Computed values

DFT (r2SCAN) predicts that monoclinic Pb3Sn3Se4Te2 [C2/m] has a volume of 30.1 Å³ per atom. PBEsol+D3(BJ) gives anticotunnite Li2O (+1.5% axial strain in the [001] direction) (remark: doubtful) a hole mass (harmonic mean over directions) of 1.504 m_e.